- cubic Na3Sb in Fm-3m: HSE06 computed bandgap energy 1.09 eV; vs lab value: Na3Sb (α, P63/mmc): band gap = 1.1 eV
- Cs2KSbBr6 in Fm-3m: HSEsol computed bandgap energy 3.54 eV
- Cs3Cu3Sb2 in R-3m: HSEsol computed bandgap energy 1.88 eV
- Sr5NbN5 in Pbcm: HSE06 computed bandgap energy 2.11 eV
- Fr4Sn2S5 in P-1: HSE06 computed bandgap energy 3.03 eV
- K2NaAlH5 in C2: GW (G₀W₀@r2SCAN) computed bandgap energy 1.28 eV
- NbRhSn in F-43m: PBE computed bandgap energy 0.66 eV
- Mg2NiSi in P63/mmc: PBEsol computed bandgap energy 0.00 eV
- LuBiSe3 in C2/m: r2SCAN+rVV10 computed bandgap energy 1.57 eV
- RbBF4 in F-43m: PBE computed bandgap energy 7.02 eV
- Cs2Pd3Se5 in Cm: HSEsol computed bandgap energy 1.64 eV
- Cs2CuSb in Cmcm: HSE06 computed bandgap energy 1.78 eV
- Li2MnF6 in P42/mnm: r2SCANh computed bandgap energy 4.74 eV
- Cu3Au2O6 in C2: r2SCAN computed bandgap energy 0.45 eV
- Tl3TaS4 in I-43m: HSE06 computed bandgap energy 3.27 eV; vs lab value: band gap = 2.6 eV
- Hg3MnS2F6 in P-3m1: r2SCAN+U+rVV10 computed bandgap energy 3.28 eV